Calculated properties

Task: estimate the r2SCAN+U result for MgNiF6 (P312) (temperature: 300).
Answer: share of the heat-carrying phonons' scattering that is by four-phonon collisions at 300 K by the Boltzmann equation in r2SCAN 8 % and free path beyond which half of the heat is carried at 300 K by the Boltzmann equation in r2SCAN 25.4 nm

Q: What does r2SCAN give for La4O5S (P-3m1) (temperature: 300)?
A: The share of the heat-carrying phonons' scattering that is by four-phonon collisions at 300 K by the Boltzmann equation in r2SCAN is 17 % and the free path beyond which half of the heat is carried at 300 K by the Boltzmann equation in r2SCAN is 12.6 nm.

Q: What does r2SCAN+rVV10 give for SrBr2 (Pnma)?
A: The share of the heat-carrying phonons' scattering that is by four-phonon collisions at 300 K by the Boltzmann equation in r2SCAN is 8 % and the lattice thermal conductivity in its best direction at 300 K by the Boltzmann equation in r2SCAN is 1.72 W/(m K).

Q: What does r2SCAN give for Na3VO4 (P-43m) (temperature: 300)?
A: The share of the heat-carrying phonons' scattering that is by four-phonon collisions at 300 K by the Boltzmann equation in r2SCAN is 11 % and the free path beyond which half of the heat is carried at 300 K by the Boltzmann equation in r2SCAN is 19.0 nm.

Q: What does r2SCAN give for Cs3CuTiSe4 (P2/c) (temperature: 300)?
A: The share of the heat-carrying phonons' scattering that is by four-phonon collisions at 300 K by the Boltzmann equation in r2SCAN is 16 % and the free path beyond which half of the heat is carried at 300 K by the Boltzmann equation in r2SCAN is 4.8 nm.

Q: What does r2SCAN give for Na2Zn2O3 (P21/c)?
A: The share of the heat-carrying phonons' scattering that is by four-phonon collisions at 300 K by the Boltzmann equation in r2SCAN is 25 %.

Task: estimate the r2SCAN result for RbZn2ScS4 (P-3m1) (temperature: 300).
Answer: share of the heat-carrying phonons' scattering that is by four-phonon collisions at 300 K by the Boltzmann equation in r2SCAN 8 % and free path beyond which half of the heat is carried at 300 K by the Boltzmann equation in r2SCAN 29.7 nm

Task: estimate the r2SCAN+rVV10 result for Hg2CdTe2I2 (I2_12_12_1) (temperature: 300).
Answer: share of the heat-carrying phonons' scattering that is by four-phonon collisions at 300 K by the Boltzmann equation in r2SCAN 35 % and free path beyond which half of the heat is carried at 300 K by the Boltzmann equation in r2SCAN 9.6 nm